AgCo₄Rh₃ (Pmm2, No. 25) by DFT-PBEsol → formation energy 0.18 eV per atom
Al3CoNi (P3m1) by DFT-PBEsol → formation energy -0.54 eV per atom
MoVHf₃C₅ (Cm, No. 8) by MS0 (remark: doubtful: it includes the strain energy of another functional's geometry) → formation energy -0.54 eV per atom
W7Ge (I4/mmm) by DFT-PBEsol → formation energy 0.14 eV per atom
La2Ni3MnPb4 (P-4m2) by DFT-r2SCAN (remark: not the ground state) → formation energy -0.31 eV per atom
RhRuZr₄ (P4/mmm, No. 123) by DFT-PBEsol → formation energy -0.49 eV per atom
TaMoTiC₃ (C2/m, No. 12) by DFT-PBEsol → formation energy -0.57 eV per atom
AgPd₄Ca₂Sb₃ (P-4m2, No. 115) by DFT-r2SCAN → formation energy -0.71 eV per atom
PbCd2ZnSe4 (P1), P1 order with 54% unlike pairs by DFT-HSE06 → formation energy -0.66 eV per atom
PtTiO₄ (Imm2, No. 44) by DFT-r2SCAN (remark: doubtful: it includes the strain energy of another functional's geometry) → formation energy -1.98 eV per atom
InCu₃AuAg (P3m1, No. 156) by r²SCAN-L (remark: doubtful: it includes the strain energy of another functional's geometry) → formation energy 0.02 eV per atom
Zr3CuP (Cmcm) by PET-MAD-S 1.6 (machine-learned potential) → formation energy -0.66 eV per atom
Cu₂Ni₄Co (C2/m, No. 12) by DFT-r2SCAN → formation energy 0.04 eV per atom
ZnPtRhTi (I-4m2, No. 119) by DFT-HSE06 (remark: doubtful: it includes the strain energy of another functional's geometry) → formation energy -0.93 eV per atom
Ba3Ga2O6 (I4/mmm) by SevenNet-l3i5+D3(BJ) (machine-learned potential) → formation energy -2.39 eV per atom
CrFeCo4Al2 (R-3m) by DFT-r2SCAN → formation energy -0.31 eV per atom
CsTlCl3 (Pm-3m) by DFT-r2SCAN → formation energy -1.52 eV per atom
NaTmSe2 (R-3m) by DFT-PBEsol → formation energy -1.53 eV per atom
MoFe₃Nb₂ (R-3m, No. 166) by SevenNet-0 (machine-learned potential) → formation energy -0.14 eV per atom
PbCuO2 (Cmmm) by DFT-HSE06 → formation energy -0.53 eV per atom
Ag₂YbP₂ (P-3m1, No. 164) by mBEEF → formation energy -0.37 eV per atom
CaRuNi3O8 (R-3m) by DFT-PBEsol (remark: doubtful) → formation energy -1.24 eV per atom
Ag₂SbGaSe₄ (Ama2, No. 40) by SevenNet-l3i5 (machine-learned potential) → formation energy -0.25 eV per atom
AuRb₄I₂Cl (P-1, No. 2) by DFT-r2SCAN → formation energy -1.52 eV per atom
Sc₂O (I4₁/amd, No. 141) by RPA@r²SCAN → formation energy -2.08 eV per atom
Co₃Al₂ (R-3m, No. 166) by RPA@PBEsol (remark: doubtful: it includes the strain energy of another functional's geometry) → formation energy -0.26 eV per atom
In₂TlNaCl₄ (P2/m, No. 10) by DFT-r2SCAN → formation energy -1.23 eV per atom
Ge₃Sn₄ (R3c, No. 161) by SCAN (remark: doubtful: it includes the strain energy of another functional's geometry) → formation energy 0.22 eV per atom
Ag5GaAs (P4/mmm) by PET-OMat-S (machine-learned potential) → formation energy 0.07 eV per atom
Cr₂NpGe₂ (I4/mmm, No. 139) by DFT-PBEsol → formation energy 0.03 eV per atom
NaCs₂NF₆ (Fm-3m, No. 225) by SevenNet-0 (machine-learned potential) → formation energy -1.53 eV per atom
Al₄In₂P₃Sb₃ (P3m1, No. 156) by DFT-HSE06 (remark: doubtful: it includes the strain energy of another functional's geometry) → formation energy -0.34 eV per atom